| Formula | Space group | Case | Method | Remark | Result |
|---|---|---|---|---|---|
| zircon-type ZrSiO4 | - | La-vacancy pair (La(Zr)–Vac(O)), charge -1, atom: O with 1 Si at 1.61 Å, 1 Zr at 2.17 Å and 1 La at 2.36 Å, 2.4 Å from the defect | DFT (r2SCAN) | the vacancy's electrons may be shared out unevenly | net Bader charge on O in the ground state -1.49 e; Δq_Bader(O) relative to the pristine bulk -0.01 e |
| the reaction Al(C2H5)F* → Al(C2H5)* + F* on Al-terminated NiAl(100) | - | - | RPBE//rev-vdW-DF2 | - | forward barrier Ea,fwd, referenced to the adsorbed reactant 0.32 eV |
| orthorhombic lead zirconate | - | Er on the Pb site, 4h Wyckoff site, 8 O neighbours, mean distance 2.73 Å | r²SCAN with HSE06 band edges | the host's gap is unsure; the carriers probably lie mostly on the host's atoms; the carriers may be the host's own; this method missed its lab check; 4f levels left out | (-1/+1) defect level above the top of the valence band 3.52 eV; (-1/+1) defect level below the bottom of the conduction band 0.33 eV |
| cubic silicon carbide | F-43m | Ga on Si's site at the C core of the Lomer edge dislocation, Burgers vector 1/2⟨110⟩, line along ⟨110⟩, glide plane (001), core structure: 5/7 ring, one defect per 12.3 Å of line | DFT (r2SCAN) | not checked against measurements; the crystal between the cell's cores is strongly sheared | 0/-1 charge-state transition energy in the bulk crystal, away from the dislocation, referenced to the bulk valence band edge 0.17 eV |
| zinc-blende GaAs | F-43m | Te on As's site next to interstitial H, charge 0, atom: As with 4 Ga at 2.43 to 2.46 Å, 3.0 Å from the defect | DFT (r2SCAN) | - | net Bader charge on As in the ground state -0.67 e; Δq_Bader(As) relative to the pristine bulk 0.00 e |
| amorphous Ga2O3 | - | Ga atom (bonded to 4 O; 1.63 Å from the defect) at an O vacancy (charge +2; the missing O was bonded to 3 Ga; nearest metals Ga at 1.6 Å, Ga at 2.5 Å, Ga at 2.7 Å, Ga at 3.2 Å and Ga at 3.3 Å) | LAK on r²SCAN geometries | such values missed their lab check; a learned potential made the glass | ⁷¹Ga quadrupolar coupling constant C_Q 21.7 MHz |
| a-Ga-Zn-O (cation ratio Ga:Zn = 1:1) | - | O atom (neighbours Ga at 1.89 Å (which has 5 O), Ga at 1.91 Å (5 O), Zn at 2.09 Å (4 O), Zn at 2.32 Å (5 O); 3.71 Å from the defect) at an O vacancy (charge +2; the missing O was bonded to 1 Ga and 3 Zn; nearest metals Ga at 2.1 Å, Zn at 2.7 Å, Zn at 2.8 Å, Zn at 2.9 Å and Ga at 3.2 Å) | HSE06 ΔSCF on r²SCAN geometries | not checked against measurements; a learned potential made the glass; includes a lasting rearrangement of the glass; without the cell's charged background, about 0.2 eV higher per unit of positive charge | O 1s core-level shift (CLS) from the mean O binding energy in the pristine film 0.00 eV |
| WF6 adsorbed on bare rutile-phase GeO2(110) | - | non-dissociative adsorption, θ = 0.93 nm⁻² | ωB97M-V//r²SCAN+rVV10 | not checked against measurements; partly dissociated, with a bond stretched by over 18%; depends on the slab's thickness | adsorption energy E_ads (negative = exothermic) -1.02 eV |
| a-In-Ga-O (cation ratio In:Ga = 1:5) | - | In atom (bonded to 6 O; to 5 O without the defect; 3.74 Å from the defect) at an O vacancy holding one H (charge +1; as H on metal; the missing O was bonded to 3 Ga; nearest metals Ga at 1.5 Å, Ga at 1.9 Å, Ga at 3.4 Å, Ga at 3.6 Å and Ga at 3.6 Å) | HSE06 on r²SCAN geometries | such values missed their lab check, which had only other elements; a learned potential made the glass; includes a lasting rearrangement of the glass | C_Q (e²qQ/h) of ¹¹⁵In 211 MHz |
| α-quartz silica | P3221 | Zr-O pair (Zr(Si)–O(i)), spin-polarized, total moment 0 μB at charge state 0 and 1 μB at charge state -1 | hybrid DFT (HSE06) | a lower electronic state was found; such barriers missed their lab check, and real ones can be far lower | height of the crossing point above the initial-state minimum in the configuration coordinate diagram, hole capture at q = -1 0.24 eV |
| fluorinated monoclinic HfO2(-111), with 18.3 F per nm² | - | reaction Hf* + F* + SiCl4(g) → HfCl* + SiFCl3(g) at a top Hf atom (originally bonded to 6 F; already out on the surface, 6.3 Å from its lattice site), in a rebuilt form of the surface, 1.31 nm² cell | RPBE//r²SCAN+rVV10 | not checked against measurements; the surface has many rebuilt forms, and lower ones may exist; the surface is metastable, as it has a lower form | reaction energy of the ligand uptake step -0.15 eV |
| a-InGaZnO (In:Ga:Zn = 3:1:1) | - | Ga atom (neighbours O at 1.82, 1.88 and 1.92 Å; H at 1.62 Å; nearest metal Ga at 3.09 Å; 1.62 Å from the defect) at an O vacancy holding two H (charge +2; as one H on metal and a hydroxyl; the missing O was bonded to 2 In and 1 Ga; nearest metals Ga at 1.7 Å, In at 2.3 Å, In at 2.9 Å, In at 3.3 Å and Zn at 3.4 Å) | DFT (r2SCAN) | such values missed their lab check; a learned potential made the glass; includes a lasting rearrangement of the glass | ⁷¹Ga quadrupolar coupling constant C_Q 16.8 MHz; quadrupolar asymmetry parameter ηQ 0.62 |